Calculated properties

crystal & case & method & remark & energy required for desorption of the etch product [eV] \\
\hline
α-AlF3(01-12) decorated with a single added AlF3 unit & reaction Al(NH2)* + 2 F* → AlF2(NH2)(g) at the added Al atom (originally bonded to 5 F), 1.92 nm² cell & HSE06-D3(BJ)//r2SCAN+rVV10 & not checked against measurements & 3.74 \\
fluorinated bixbyite In2O3(111), with 3.4 F per nm² & reaction In(OiPr)* + 2 F* → In vacancy + InF2(OiPr)(g) at a top In atom (originally bonded to 3 O and 3 F), 1.78 nm² cell & r2SCAN+rVV10 & not checked against measurements & 6.98 \\
fluorine-terminated m-HfO2(-111) with a F surface density of 18.3 nm⁻² & reaction Hf(Me2amd)2* + 2 F* → Hf vacancy + HfF2(Me2amd)2(g) (Me2amd = N,N'-dimethylacetamidinate) at a top Hf atom (originally bonded to 6 F; already out on the surface, 6.3 Å from its lattice site), in a rebuilt form of the surface, 1.31 nm² cell & r2SCAN+rVV10 & not checked against measurements; includes a rearrangement of the surface; the surface has many rebuilt forms, and lower ones may exist; the surface is metastable, as it has a lower form & 3.99 \\
GaF3(01-12) surface at a six-coordinate site & reaction GaBr3* → Ga vacancy + GaBr3(g) at a top Ga atom (originally bonded to 6 F), 2.01 nm² cell & ωB97M-V//r2SCAN+rVV10 & not checked against measurements; a state may be metastable & 2.44 \\